{"compound": "AlGaIn2O6", "space_group": "R3", "method": "PBE+D3(BJ)", "remark": "doubtful: it includes the strain energy of another functional's geometry", "energy of mixing ΔE_mix (reference states: AlInO3 and GaInO3, both in space group R3c) [meV atom⁻¹]": 4.120}